We ran HISS on ZrSc₂Ti₃Sn₃ (space group No. 38) (remark: doubtful: it relaxed to a cell whose proportions differ from the given one's by over 8%) and found that its theoretical band gap is 0.00 eV.